First-principles data

crystal	space group	functional	bulk modulus [GPa]
Mg2CdZnTe2Se2	Pmm2	PET-MAD-S 1.6 (machine-learned potential)	44